At the PBE+D3(BJ) level, hexagonal MoSSe (P6$_3$mc) shows a theoretical smallest valence-to-conduction band gap at the same k-point of 1.592 eV.
At the TPSS level, Li6S2HCl (C2) shows a theoretical smallest valence-to-conduction band gap at the same k-point of 4.073 eV.
At the LDA level, Sn5Ge3O8 (Cm) shows a theoretical smallest valence-to-conduction band gap at the same k-point of 1.347 eV.
According to r²SCAN+D4, monoclinic Cu$_2$Ba$_4$O$_3$S$_3$ (Cm) has a theoretical smallest valence-to-conduction band gap at the same k-point of 0.373 eV.
According to GGA-PBE, trigonal AlGaScN$_3$ (P3m1) has a theoretical smallest valence-to-conduction band gap at the same k-point of 2.030 eV.
At the GGA-PBE level, Pb2SbNbO6 (Amm2) (+2.4% biaxial strain in the (001) plane) shows a theoretical smallest valence-to-conduction band gap at the same k-point of 1.814 eV.
According to HSE06@PBE, ZrSi3O8 (R3m) has a theoretical smallest valence-to-conduction band gap at the same k-point of 6.147 eV.
According to HSE, Sn4S7Se (R3m) has a theoretical smallest valence-to-conduction band gap at the same k-point of 1.742 eV.
According to r²SCAN, hexagonal lithium phosphide (P6$_3$/mmc) (+3% biaxial strain parallel to (0001), zero out-of-plane strain) has a theoretical smallest valence-to-conduction band gap at the same k-point of 2.570 eV.
At the HSEsol level, rutile titanium dioxide shows a theoretical smallest valence-to-conduction band gap at the same k-point of 3.285 eV. In experiments on it, the smallest direct gap is 3.2 eV (rutile).
According to HSE06@PBE, rhombohedral TlBiS$_2$ (thallium bismuth sulfide) (R-3m) (pressure: 1 GPa) has a theoretical smallest valence-to-conduction band gap at the same k-point of 0.787 eV. Experiment gives TlBiS2 (R-3m) at ambient pressure a band gap of 0.4 eV.
According to HSE06@PBE, trigonal Cd$_3$HgS$_2$Se$_2$ (P3m1) ((0001) biaxial strain, ε = +3%) has a theoretical smallest valence-to-conduction band gap at the same k-point of 1.009 eV.
At the B3PW91 level, SnSi3Ge4 (P-43m) shows a theoretical smallest valence-to-conduction band gap at the same k-point of 1.468 eV.
At the HSE06@PBE level, rhombohedral Sn$_3$Zr$_3$N$_8$ (R3) shows a theoretical smallest valence-to-conduction band gap at the same k-point of 2.098 eV.
At the HSEsol level, monoclinic GaCuBr$_4$ (C2/m) shows a theoretical smallest valence-to-conduction band gap at the same k-point of 1.761 eV.
At the GGA-PBE level, hexagonal In$_2$Zn$_2$O$_5$ (P6$_3$/mmc) shows a theoretical smallest valence-to-conduction band gap at the same k-point of 0.719 eV.